Simulation summary

Q: What does HSEsol give for K2Hg(CN)4 in Fd-3m?
A: The computed minimum vertical gap between the valence and conduction bands is 7.56 eV.

Task: estimate the GLLB-SC result for layered LCO in R-3m (after r2SCAN+U structural relaxation).
Answer: computed minimum vertical gap between the valence and conduction bands 2.61 eV